amorphous InZnO_x (In/Zn = 5/1), O atom (bonded to 3 In and 1 Zn; to 3 In without the defect; 3.05 Å from the defect) at an O vacancy (charge 0; the missing O was bonded to 4 In; nearest metals In at 1.9 Å, In at 2.3 Å, In at 2.5 Å, In at 2.7 Å and Zn at 3.1 Å) | LAK on r2SCAN geometries (remark: such values missed their lab check; a learned potential made the glass; it may ionize in a larger cell) | ¹⁷O quadrupolar coupling constant C_Q -2.82 MHz
amorphous GaZnO_x (Ga/Zn = 5/1), O atom (bonded to 4 Ga; to 3 Ga without the defect; 2.53 Å from the defect) at an O vacancy holding two H (charge 0; as two H on metals; the missing O was bonded to 3 Ga; nearest metals Ga at 1.8 Å, Ga at 2.1 Å, Ga at 2.2 Å, Ga at 3.1 Å and Zn at 3.4 Å) | r2SCAN meta-GGA (remark: such values missed their lab check; a learned potential made the glass; the sign means little, as η is near 1) | ¹⁷O quadrupolar coupling constant C_Q -1.61 MHz | η (EFG) 0.93
amorphous In-Ga-Zn-O (In:Ga:Zn = 2:1:3), O atom (bonded to 1 In, 1 Ga and 1 Zn at 1.79 to 2.13 Å), defect-free, melt-quenched sample 3 | HSE06 on r2SCAN geometries (remark: such values missed their lab check; a learned potential made the glass) | ¹⁷O quadrupolar coupling constant C_Q 4.88 MHz
non-crystalline In2O3, O atom (bonded to 4 In; 3.44 Å from the defect) at an O vacancy holding two H (charge 0; as two H on metals; the missing O was bonded to 3 In; nearest metals In at 2.2 Å, In at 2.3 Å, In at 2.4 Å, In at 3.2 Å and In at 3.2 Å) | r2SCAN meta-GGA (remark: such values missed their lab check; a learned potential made the glass) | ¹⁷O quadrupolar coupling constant C_Q -2.43 MHz | η (EFG) 0.72
amorphous In-Ga-Zn-O (In:Ga:Zn = 5:1:6), O atom (bonded to 2 In and 2 Zn; 3.66 Å from the defect) at an O vacancy holding two H (charge 0; as one H on metal and a hydroxyl; the missing O was bonded to 2 In and 1 Ga; nearest metals Ga at 1.9 Å, In at 2.3 Å, In at 2.5 Å, Zn at 3.2 Å and Zn at 3.8 Å) | r2SCAN meta-GGA (remark: such values missed their lab check; a learned potential made the glass; it may ionize in a larger cell) | ¹⁷O quadrupolar coupling constant C_Q -2.40 MHz | η (EFG) 0.60
amorphous InGaO_x (In/Ga = 1/5), O atom (bonded to 3 Ga; 2.39 Å from the defect) at an O vacancy holding one H (charge +1; as H on metal; the missing O was bonded to 4 Ga; nearest metals Ga at 1.9 Å, Ga at 2.1 Å, Ga at 2.5 Å, Ga at 2.7 Å and Ga at 3.0 Å) | r2SCAN meta-GGA (remark: such values missed their lab check; a learned potential made the glass; the structure isn't a minimum in HSE06; includes a lasting rearrangement of the glass) | ¹⁷O quadrupolar coupling constant C_Q 5.55 MHz | η (EFG) 0.25
amorphous In-Ga-Zn-O (In:Ga:Zn = 2:1:2), O atom (bonded to 2 Ga and 1 Zn at 1.84 to 1.93 Å), defect-free, melt-quenched sample 6 | r2SCAN meta-GGA (remark: such values missed their lab check; a learned potential made the glass) | ¹⁷O quadrupolar coupling constant C_Q 4.69 MHz | η (EFG) 0.42
amorphous In-Ga-Zn-O (In:Ga:Zn = 1:3:2), O atom (bonded to 1 In, 1 Ga and 2 Zn; 3.33 Å from the defect) at an O vacancy (charge 0; the missing O was bonded to 2 Ga and 1 Zn; nearest metals Ga at 1.5 Å, Ga at 1.5 Å, Zn at 2.0 Å, Ga at 2.9 Å and Zn at 3.5 Å) | HSE06 on r2SCAN geometries (remark: such values missed their lab check; a learned potential made the glass) | ¹⁷O quadrupolar coupling constant C_Q 3.44 MHz